Simulation summary

1. amorphous phase of InGaZnO4 (270 K/ps quench), Ga atom (bonded to 4 O at 1.80 to 1.91 Å), defect-free, quenched sample 2: r2SCAN with semicore states (remark: such values missed their lab check; a learned potential made the glass) quadrupole coupling C_Q of ⁷¹Ga 21.7 MHz